First-principles data

When YScCu4 [Immm] is calculated with r2SCAN meta-GGA, the resistivity times mean free path along worst axis is 16.6 ×10⁻¹⁶ Ω m².